Computed values

compound & space group & system & method & remark & result \\
\hline
orthorhombic Sc$_4$Sb$_3$S & Cmmm & - & DFT-LDA & - & lowest optical-branch frequency at the BZ center (negative for an imaginary mode) 80.65 cm-1 \\
monoclinic I$_2$Br & C2 & - & r2SCAN+D3(BJ) & - & lowest optical-branch frequency at the BZ center (negative for an imaginary mode) 27.48 cm-1 \\
Ga2AlSb2As & Imm2 & - & DFT (PBEsol) & - & lowest optical-branch frequency at the BZ center (negative for an imaginary mode) 54.59 cm-1 \\
tetragonal HfPdZn$_2$ & P4/mmm & - & SevenNet-0 (machine-learned potential) & - & lowest optical-branch frequency at the BZ center (negative for an imaginary mode) 63.53 cm-1 \\
cubic SrZrF$_6$ & Fm-3m & - & DFT (PBEsol) & - & lowest optical-branch frequency at the BZ center (negative for an imaginary mode) 29.66 cm-1; ⟨ε$_∞$⟩ 1.924; orientationally averaged refractive index in the long-wavelength limit 1.387; optical birefringence (extraordinary minus ordinary) 0.000 \\
hexagonal CaCdAsH & P6$_3$mc & under uniaxial strain of +1% in the [11-20] direction & GAM & - & lowest optical-branch frequency at the BZ center (negative for an imaginary mode) 52.15 cm-1 \\
InSbO4 & F-43m & - & SevenNet-0 (machine-learned potential) & - & lowest optical-branch frequency at the BZ center (negative for an imaginary mode) -126.5 cm-1 \\
cubic W$_6$MoSn & Pm-3 & - & HSE06 hybrid DFT & - & lowest optical-branch frequency at the BZ center (negative for an imaginary mode) 91.08 cm-1 \\
tetragonal NaAlGeO$_4$ & I-4 & lattice parameters set to NaGaGeO$_4$ values & DFT (PBEsol) & - & lowest optical-branch frequency at the BZ center (negative for an imaginary mode) 117.2 cm-1; ⟨ε$_∞$⟩ 2.648; orientationally averaged refractive index in the long-wavelength limit 1.627; optical birefringence (extraordinary minus ordinary) 0.012 \\
Ga5AlP4As2 & P3m1 & - & GFN1-xTB (tight binding) & - & lowest optical-branch frequency at the BZ center (negative for an imaginary mode) 33.20 cm-1 \\
KAgBiCl6 & C2 & - & r2SCAN meta-GGA & - & lowest optical-branch frequency at the BZ center (negative for an imaginary mode) 23.52 cm-1 \\
Hf3Rh2Cu & P4/mmm & - & SevenNet-l3i5 (machine-learned potential) & doubtful: it relaxed to a cell whose proportions differ from the given one's by over 8% & lowest optical-branch frequency at the BZ center (negative for an imaginary mode) 42.22 cm-1 \\
triclinic CuGeF$_6$ & P-1 & -1% equibiaxial strain in (001) & HSE06 hybrid DFT & - & lowest optical-branch frequency at the BZ center (negative for an imaginary mode) 95.16 cm-1 \\
Sn5SeTe4 & R-3m & - & SevenNet-0 (machine-learned potential) & - & lowest optical-branch frequency at the BZ center (negative for an imaginary mode) -32.67 cm-1 \\
trigonal SiC & P3m1 & - & r2SCAN meta-GGA & - & lowest optical-branch frequency at the BZ center (negative for an imaginary mode) 171.9 cm-1 \\
rhombohedral V$_3$Fe$_5$ & R32 & lattice parameters set to Mn$_3$Fe$_5$ values & PET-OMat-S (machine-learned potential) & - & lowest optical-branch frequency at the BZ center (negative for an imaginary mode) 148.4 cm-1 \\
Ba3Lu4O9 & R3 & +2.25% shear strain between [1-100] and [0001] & DFT (PBEsol) & - & lowest optical-branch frequency at the BZ center (negative for an imaginary mode) 33.25 cm-1; ⟨ε$_∞$⟩ 4.402; orientationally averaged refractive index in the long-wavelength limit 2.098 \\
tetragonal AuGaS$_2$ & I-42d & - & DFT (PBEsol) & - & lowest optical-branch frequency at the BZ center (negative for an imaginary mode) -35.06 cm-1 \\
tetragonal AgGa$_3$As$_2$Se$_2$ & P-4m2 & - & PET-MAD-S 1.6+D3(BJ) (machine-learned potential) & - & lowest optical-branch frequency at the BZ center (negative for an imaginary mode) 35.94 cm-1 \\
Ca3Al2Se6 & R3 & - & DFT (PBEsol) & - & lowest optical-branch frequency at the BZ center (negative for an imaginary mode) 39.57 cm-1; ⟨ε$_∞$⟩ 5.492; orientationally averaged refractive index in the long-wavelength limit 2.344; optical birefringence (extraordinary minus ordinary) -0.020 \\
Pd2B & Pnnm & -1.2% biaxial strain in the (100) plane & PET-MAD-S 1.6 (machine-learned potential) & - & lowest optical-branch frequency at the BZ center (negative for an imaginary mode) 99.02 cm-1 \\
monoclinic Cs$_3$RbAu$_2$P$_2$ & Pm & - & DFT (PBEsol) & - & lowest optical-branch frequency at the BZ center (negative for an imaginary mode) 32.93 cm-1 \\
tetragonal BeCdGe$_2$As$_4$ & I-4 & under uniaxial strain of -2% in the [001] direction & PET-OMat-S (machine-learned potential) & - & lowest optical-branch frequency at the BZ center (negative for an imaginary mode) 64.93 cm-1 \\
tetragonal ordered Cd$_{0.4}$Hg$_{0.6}$Te & I-4m2 & - & DFT (PBEsol) & - & lowest optical-branch frequency at the BZ center (negative for an imaginary mode) 21.12 cm-1 \\